First-principles data

Sr2MnZnO2Te2 (space group Cm, #8) | PBEsol | enthalpy of formation: -1.6 eV/atom
RuCuAl (space group Cmcm, #63) | r²SCAN+rVV10 | enthalpy of formation: -0.2 eV/atom
Hf2RuAu (space group Fm-3m, #225) | RPA@r²SCAN | enthalpy of formation: -0.4 eV/atom
Ru4Zn2GaGe (space group P4/mmm) | optB88-vdW | enthalpy of formation: -0.1 eV/atom
Ti6FeRuRh4 (space group I4/mmm, #139) | SevenNet-l3i5 (machine-learned potential) (remark: doubtful: it relaxed to a cell whose proportions differ from the given one's by over 8%) | enthalpy of formation: -0.7 eV/atom
AuCuSb2 (space group Amm2, #38) | PBEsol | enthalpy of formation: 0.0 eV/atom
ScInN2 (space group R3m) | TM | enthalpy of formation: -0.8 eV/atom
SrGeTa2O8 (space group C2/m, #12) | mBEEF | enthalpy of formation: -2.8 eV/atom
KGaF4 (space group P4/mmm) | r2SCAN | enthalpy of formation: -3.0 eV/atom
Ti6NbMo2Ni3 (space group Cmmm, #65) | PET-OMat-S (machine-learned potential) | enthalpy of formation: -0.2 eV/atom
Y6Al2O (space group Fm-3m, #225) | LDA (remark: doubtful: it includes the strain energy of another functional's geometry) | enthalpy of formation: -0.9 eV/atom
Ti3W3Al2C4 (space group P3m1) | LDA (remark: doubtful: it includes the strain energy of another functional's geometry) | enthalpy of formation: -0.6 eV/atom
LaPd2Ga3 (space group P6/mmm, #191) | BLYP | enthalpy of formation: -0.7 eV/atom
Cr7Ge (space group Pm-3, #200) | LDA (remark: doubtful: it includes the strain energy of another functional's geometry) | enthalpy of formation: 0.0 eV/atom
NbV2C2 (space group R-3m, #166) | HSE06 | enthalpy of formation: -0.6 eV/atom
Y2Si3 (space group Fdd2, #43) | PET-OMAD-S (machine-learned potential) | enthalpy of formation: -0.7 eV/atom
AuIn3Sb2Te2 (space group P-4m2, #115) | PBEsol | enthalpy of formation: -0.1 eV/atom
BaPdInZn2 (space group I4mm, #107) | SG4 | enthalpy of formation: -0.3 eV/atom
Ga4NP3 (space group Amm2, #38) | PET-MAD-S 1.6 (machine-learned potential) | enthalpy of formation: -0.4 eV/atom
ordered Ta0.5Nb0.5VN2 (space group Pmm2, #25) | LDA | enthalpy of formation: -1.5 eV/atom
Y2NiZn (space group Fm-3m, #225) | PET-OMat-S (machine-learned potential) | enthalpy of formation: -0.4 eV/atom
SrCaPI (space group R3m, #160) | LAK | enthalpy of formation: -1.7 eV/atom
Ga2AlN2As (space group P3m1, #156) | PBEsol | enthalpy of formation: -0.4 eV/atom
NaBeP (space group P-6m2, #187) | HSE06 (remark: doubtful: it includes the strain energy of another functional's geometry) | enthalpy of formation: -0.5 eV/atom